Computed values

Ge3C5 (P-43m) by DFT-PBEsol → total (electronic + ionic) dielectric constant 11